Simulation summary

Q: What does scalar-relativistic LDA give for the isolated neutral Sb–Xe diatomic system (lowest electronic state found, head-on collision, by centre-of-mass energy) (remark: not checked against measurements)?
A: The classical turning point at 1000 eV is 0.744 angstrom and the classical turning point at 3000 eV is 0.534 angstrom.

Task: estimate the scalar-relativistic LDA result for the isolated neutral Mn–Sr diatomic system (lowest electronic state found, head-on collision, by centre-of-mass energy) (remark: not checked against measurements).
Answer: classical turning point at 1 eV 1.894 angstrom, classical turning point at 3 eV 1.714 angstrom, classical turning point at 10 eV 1.491 angstrom, classical turning point at 30 eV 1.269 angstrom, classical turning point at 100 eV 1.018 angstrom and classical turning point at 300 eV 0.801 angstrom

Task: estimate the scalar-relativistic PBE0 result for the isolated neutral Ru–Ir diatomic system (lowest electronic state found, head-on collision, by centre-of-mass energy) (remark: not checked against measurements; lacks spin-orbit coupling, which matters here).
Answer: classical turning point at 1 eV 1.754 angstrom, classical turning point at 3 eV 1.687 angstrom, classical turning point at 10 eV 1.554 angstrom, classical turning point at 30 eV 1.387 angstrom and classical turning point at 100 eV 1.169 angstrom

Task: estimate the scalar-relativistic ωB97M-V result for the isolated neutral P–Ga diatomic system (lowest electronic state found, head-on collision, by centre-of-mass energy) (remark: not checked against measurements).
Answer: classical turning point at 1000 eV 0.4843 angstrom and classical turning point at 3000 eV 0.3221 angstrom